monoclinic ordered Mg0.4Cd0.4Zn0.2S (010) in Cm, No. 8, 6.0 Å slab
functional: r²SCAN
CBM depth below vacuum: 3.38 eV

rhombohedral Pb4MgS2Se3 (11-20) in R3m, No. 160, 6.2 Å slab
functional: r2SCAN+rVV10
remark: doubtful: the cells may differ in a second way, such as a distortion that only some of them made, so their differences needn't come from the stated change
CBM depth below vacuum: 4.03 eV

antifluorite Li2O (311), 18.0 Å slab
functional: HSE06
CBM depth below vacuum: 1.17 eV

Cd3HgSe4 in Pmc21, (010) surface, 14.9 Å film
functional: r²SCAN
CBM depth below vacuum: 4.76 eV

LiLuSTe in P3m1, (11-20) surface, 8.2 Å film
functional: HISS+SOC
CBM depth below vacuum: 2.63 eV

rhombohedral In4CdSb4S (11-20) in R3m, No. 160, 9.1 Å slab
functional: LDA
CBM depth below vacuum: 4.07 eV

monoclinic Al2CaO4 (010) in P2_1/m, No. 11, 9.4 Å slab
functional: PBEsol
CBM depth below vacuum: 1.43 eV

CdZnO2 in Cmc21, (010) surface, 19.0 Å film
functional: HSE06
CBM depth below vacuum: 4.90 eV